With r²SCAN+D3(BJ), we obtain for LiIrO2 (R-3m) an atomic volume of 9.6 Å^3/atom.
Calculations on Ge4Se3S (Cm) with r²SCAN yield an atomic volume of 28.6 Å^3/atom.